DFT results

| Formula | Case | Theory | Remark | Fermi level, counted upwards from the conduction band minimum, at which the ion takes two electrons and parts into a neutral O vacancy and a distant ion (charge +1) [eV] |
|---|---|---|---|---|
| substitutional Cl at the O site in amorphous InGaZnO4 | at an O site originally bonded to Zn at 1.97 Å, Ga at 2.01 Å, In at 2.11 Å, In at 2.54 Å | HISS | a learned potential made the glass; not checked against measurements; one site in one model | -0.06 |
| substitutional F on the O site in amorphous Ga-Zn-O (Ga:Zn = 5:1) | at an O site originally bonded to Ga at 1.84 Å, Ga at 1.92 Å, Ga at 1.96 Å | r2SCAN | a learned potential made the glass; not checked against measurements; one site in one model | 0.45 |
| chlorine substituting for oxygen in amorphous indium gallium zinc oxide (In:Ga:Zn = 2:1:1) | at an O site originally bonded to Zn at 1.94 Å, In at 2.12 Å, In at 2.14 Å, In at 2.19 Å | r2SCAN | a learned potential made the glass; not checked against measurements; one site in one model; includes a lasting rearrangement of the glass | 0.83 |
| substitutional F on the O site in amorphous In-Zn-O (In:Zn = 5:1) | mean over sites | r2SCAN | a learned potential made the glass; not checked against measurements; the sites that gave a value needn't be typical; some of the neutral vacancies are shallow in r2SCAN, and may ionise in a larger cell | 1.25 |
| substitutional F on the O site in amorphous In-Ga-O (In:Ga = 1:5) | at an O site originally bonded to Ga at 1.82 Å, Ga at 1.85 Å, In at 2.13 Å | HISS | a learned potential made the glass; not checked against measurements; one site in one model | -0.05 |
| F on O's site in amorphous In-Ga-Zn oxide (In:Ga:Zn = 1:4:1) | at an O site originally bonded to Ga at 1.83 Å, Ga at 1.87 Å, In at 2.25 Å | HSE06 (relaxed in HSE06) | a learned potential made the glass; not checked against measurements; one site in one model | 0.11 |
| chlorine substituting for oxygen in amorphous indium gallium zinc oxide (In:Ga:Zn = 3:2:1) | at an O site originally bonded to Ga at 1.88 Å, Ga at 1.89 Å, In at 2.25 Å, In at 2.29 Å | DD-PBE0 | a learned potential made the glass; not checked against measurements; one site in one model; includes a lasting rearrangement of the glass | 0.37 |
| fluorine substituting for oxygen in amorphous indium gallium zinc oxide (In:Ga:Zn = 2:3:1) | at an O site originally bonded to Ga at 1.85 Å, Ga at 2.02 Å, In at 2.09 Å | HSE06 | a learned potential made the glass; not checked against measurements; one site in one model | 0.49 |
| substitutional F on the O site in amorphous Ga-Zn-O (Ga:Zn = 1:5) | at an O site originally bonded to Ga at 1.81 Å, Zn at 1.86 Å, Zn at 1.92 Å | r2SCAN | a learned potential made the glass; not checked against measurements; one site in one model | 0.38 |
| fluorine substituting for oxygen in amorphous indium gallium zinc oxide (In:Ga:Zn = 2:1:3) | at an O site originally bonded to Ga at 1.78 Å, Zn at 1.88 Å, Zn at 1.97 Å | HISS | a learned potential made the glass; not checked against measurements; one site in one model | 0.41 |